Computed values

TiS2Br2 (C2/m) was studied in HSE06+D3, where its average of the 8 shortest interatomic distances from the Ti site equals 2.556 Å.